Calculations on VTi5C6 (C2/m) with r2SCAN yield an average Ti-site bond length (6 nearest neighbors) of 2.156 angstrom.

With r²SCAN+rVV10, we obtain for Hf3TiS6Se2 (C2/m) an average Ti-site bond length (6 nearest neighbors) of 2.464 angstrom.